Computed values

hexagonal InPtSc (space group P-62m, no. 189), (30-32) face
functional: r2SCAN
work function: 4.0 eV

rhombohedral HfN4Zr3 (space group R-3m, no. 166), (01-15) face
functional: r2SCAN
work function: 2.8 eV

tetragonal BGaTa4 (space group P4/mcc, no. 124), (221) face
functional: r2SCAN
work function: 4.2 eV

orthorhombic BiCdNa (space group Pnma, no. 62), (010) face
functional: r²SCAN+rVV10
work function: 3.7 eV

cubic AlIrV6 (space group Pm-3, no. 200), (201) face
functional: r2SCAN
work function: 4.4 eV

hexagonal Co2IMg2 (space group P63/mmc, no. 194), (0001) face
functional: r2SCAN
work function: 4.5 eV

orthorhombic Mn2O5V (space group Pnma, no. 62), (001) face
functional: r²SCAN+rVV10
work function: 5.2 eV

tetragonal Pt2Sc2Sn (space group P4/mbm, no. 127), (201) face
functional: r2SCAN
work function: 3.9 eV

orthorhombic NiSi2Y (space group Cmcm, no. 63), (100) face, non-spin-polarized
functional: r2SCAN
work function: 4.2 eV

monoclinic Ba2PbRh2 (space group C2/c, no. 15), (110) face
functional: r2SCAN
work function: 2.0 eV

cubic Ru2ScTa (space group Fm-3m, no. 225), (331) face
functional: r2SCAN
work function: 3.9 eV

hexagonal DyHg3 (space group P63/mmc, no. 194), (0001) face
functional: r2SCAN
work function: 3.9 eV

monoclinic BaBi2Pd2 (space group P21/m, no. 11), (010) face
functional: r2SCAN
work function: 3.8 eV

cubic BiLa3O (space group Pm-3m, no. 221), (211) face
functional: r²SCAN+rVV10
work function: 3.0 eV

orthorhombic RuSc3Si3 (space group Pnma, no. 62), (101) face
functional: r²SCAN+rVV10
work function: 3.7 eV

tetragonal CaRh2Si2 (space group I4/mmm, no. 139), (103) face
functional: r2SCAN
work function: 4.0 eV

hexagonal Ga2KPt3 (space group P6/mmm, no. 191), (10-11) face
functional: r2SCAN
work function: 4.0 eV

hexagonal titanium arsenide (space group P63/mmc, no. 194), (10-12) face
functional: r²SCAN+rVV10
work function: 3.6 eV

orthorhombic CoGeV (space group Pnma, no. 62), (100) face
functional: r2SCAN
work function: 4.0 eV

orthorhombic CuPr3Si2 (space group Pnma, no. 62), (102) face
functional: r2SCAN
work function: 2.8 eV

orthorhombic AgAs2Sm (space group Pnma, no. 62), (411) face
functional: r2SCAN
work function: 4.3 eV

hexagonal Ru3Sc5 (space group P63/mcm, no. 193), (10-12) face
functional: r2SCAN
work function: 3.5 eV

Sr3MnN3 (space group P63/m), (20-21) surface
functional: r2SCAN
work function: 2.2 eV

Hf2In (space group I4/mcm), (111) surface
functional: r²SCAN+rVV10
work function: 4.1 eV

inverse perovskite Er3InN, (210) face
functional: r2SCAN
work function: 3.4 eV

orthorhombic CoGe2Mg (space group Cmcm, no. 63), (010) face, non-spin-polarized
functional: r2SCAN
work function: 3.7 eV

monoclinic In7La3Pt4 (space group C2/m, no. 12), (20-1) face
functional: r²SCAN+rVV10
work function: 4.0 eV

cubic MoNb3 (space group Pm-3n, no. 223), (221) face
functional: r2SCAN
work function: 3.8 eV

monoclinic LiPd2Sb2 (space group C2/m, no. 12), (111) face
functional: r2SCAN
work function: 3.9 eV

monoclinic NiPtY3 (space group P21/m, no. 11), (10-1) face, non-spin-polarized
functional: r2SCAN
work function: 3.3 eV

tetragonal Ru2YZr (space group P4/mmm, no. 123), (112) face
functional: r²SCAN+rVV10
work function: 3.5 eV

CaZnBi2 (space group P4/nmm), (102) surface
functional: r2SCAN
work function: 3.7 eV